We ran r2SCAN on a Zn atom (neighbours O at 1.84, 1.90 and 1.97 Å; nearest metal Ga at 3.14 Å; 2.07 Å from the defect) at an O vacancy (charge +1; the missing O was bonded to 2 Ga and 1 Zn; nearest metals Ga at 1.8 Å, Zn at 2.1 Å, Ga at 2.7 Å, Zn at 3.1 Å and Zn at 3.6 Å) in low-density a-InGaZnO4 (ρ = 5.24 g/cm³) (remark: not checked against measurements; a learned potential made the glass; the isotropic part lacks core polarization; this form is never the stable one in HSE06) and found that its isotropic ⁶⁷Zn hyperfine coupling is 6.2 MHz, its principal ⁶⁷Zn hyperfine value (smallest in size) is 1.5 MHz, its principal ⁶⁷Zn hyperfine value (middle in size) is 3.2 MHz and its principal ⁶⁷Zn hyperfine value (largest in size) is 13.9 MHz.
We ran LAK on r2SCAN geometries on a Zn atom (neighbours O at 1.90, 1.90, 2.09 and 2.13 Å; nearest metal Ga at 2.74 Å; 2.23 Å from the defect) at an O vacancy (charge +1; the missing O was bonded to 1 Ga and 3 Zn; nearest metals Ga at 1.5 Å, Zn at 1.9 Å, Zn at 2.2 Å, Zn at 2.3 Å and Zn at 3.4 Å) in amorphous Ga-Zn oxide (Ga:Zn = 1:5) (remark: not checked against measurements; a learned potential made the glass; the isotropic part lacks core polarization; this form is never the stable one in HSE06) and found that its isotropic ⁶⁷Zn hyperfine coupling is -14.0 MHz, its principal ⁶⁷Zn hyperfine value (smallest in size) is -11.7 MHz, its principal ⁶⁷Zn hyperfine value (middle in size) is -13.9 MHz and its principal ⁶⁷Zn hyperfine value (largest in size) is -16.4 MHz.
We ran LAK on r2SCAN geometries on a Zn atom (neighbours O at 1.92, 1.98, 2.05 and 2.17 Å; nearest metal Ga at 2.82 Å; 2.34 Å from the defect) at an O vacancy holding one H (charge 0; as H on metal; the missing O was bonded to 1 Ga and 2 Zn; nearest metals Ga at 1.6 Å, Zn at 1.7 Å, Zn at 2.3 Å, Ga at 3.2 Å and Ga at 3.4 Å) in amorphous ternary oxide containing gallium and zinc in a mole ratio of 1 to 1 (remark: not checked against measurements; a learned potential made the glass; the isotropic part lacks core polarization; this form is never the stable one in HSE06) and found that its isotropic ⁶⁷Zn hyperfine coupling is -5.0 MHz, its principal ⁶⁷Zn hyperfine value (smallest in size) is -3.6 MHz, its principal ⁶⁷Zn hyperfine value (middle in size) is -5.7 MHz and its principal ⁶⁷Zn hyperfine value (largest in size) is -5.9 MHz.
When a Zn atom (neighbours O at 1.99, 2.04 and 2.06 Å; H at 1.71 Å; nearest metal Ga at 3.13 Å; 1.71 Å from the defect) at an O vacancy holding one H (charge 0; as H on metal; the missing O was bonded to 4 Zn; nearest metals Zn at 2.0 Å, Zn at 2.0 Å, Zn at 2.0 Å, Zn at 2.2 Å and Zn at 3.2 Å) in amorphous mixed oxide of indium, gallium and zinc in the atomic proportions 1:3:6 is calculated with LAK on r2SCAN geometries (remark: not checked against measurements; a learned potential made the glass; it may ionize in a larger cell; the isotropic part lacks core polarization; this form is never the stable one in HSE06), the isotropic ⁶⁷Zn hyperfine coupling is -19.1 MHz, the principal ⁶⁷Zn hyperfine value (smallest in size) is -16.6 MHz, the principal ⁶⁷Zn hyperfine value (middle in size) is -19.3 MHz and the principal ⁶⁷Zn hyperfine value (largest in size) is -21.5 MHz.